Calculated properties

ωB97M-V//ωB97X-D3(BJ) run on gaseous ZrCl3(NiPr2), name: trichloro(diisopropylamido)zirconium finished: Zr 4d share of the extra electron's orbital in the relaxed anion = 74 %, Cl 3p share of the extra electron's orbital in the relaxed anion = 10 %, Zr 5s share of the extra electron's orbital in the relaxed anion = 8 %, share of the extra electron's orbital in the relaxed anion that lies outside the free atoms' occupied shells = 6 %, root-mean-square radius of the extra electron's orbital in the relaxed anion = 1.7 Å